According to GAM, Al4 Cu2 Ti3 [C2/m, No. 12] has a calculated band gap of 0.0 eV. According to r2SCAN+D3(BJ), Nb2 Pt1 Se6 [C2/m, No. 12] (1 GPa) has a density of states within about 0.2 eV of the Fermi level of 0.174 states/eV per atom. According to GGA-PBEsol, Mn3 Ni1 Pt4 [Cmmm, No. 65] (+2.4% [100] uniaxial strain) has a volume of 14 Å³/atom. According to TM, Si3 Y1 [I4/mmm, No. 139] has a density of states within about 0.4 eV of the Fermi level of 0.368 states/eV per atom. According to MS2, CuAl2GeO6 [P-3m1] has a magnetic moment of 0.1 μB/atom. At the GGA-PBEsol level, Na1 O5 P1 Zr1 [C2/c, No. 15] (under biaxial strain of +2.4% in the (001) plane) shows an onset of strong absorption (10 per μm) of 4.655 eV, a reflectance at 589 nm of 9.890 %, a refractive index at 589 nm of 1.917, an extinction coefficient at 589 nm of 0.000, a refractive index at 193 nm of 1.689 and an extinction coefficient at 193 nm of 0.662. According to LDA, ordered Hf0.5Ti0.5SnS4 [P3m1, No. 156] has a hole mass (harmonic mean over directions) of 1.146 m_e. At the r²SCAN level, Al1 Ni9 Sn2 [I4/mmm, No. 139] (I4/mmm-type order, 67% pairs of dissimilar atoms) shows a density of 9.087 g/cm³, a mean distance to the nearest neighbour of 2.544 Å, a lattice constant a of 5.155 Å and a lattice constant c of 21.81 Å.